Calculated properties

| Formula | Space group | System | Theory | Remark | Highest zone-center phonon [cm-1] |
|---|---|---|---|---|---|
| Ni2CuSn | #139 | +2% biaxial strain in the (001) plane | PET-MAD-S 1.6 (machine-learned potential) | without LO-TO splitting | 236 |